DFT results

Li₈I₇Cl in Fm3̄m by r2SCAN (remark: doubtful: the cell and its end members may not have kept one structure) → mixing enthalpy with respect to Fm3̄m LiCl and Fm3̄m LiI 26.63 meV/atom
Li₄ICl₃ in Pm3̄m by PBEsol (remark: doubtful: the cell and its end members may not have kept one structure) → mixing enthalpy with respect to Fm3̄m LiCl and Fm3̄m LiI 69.52 meV/atom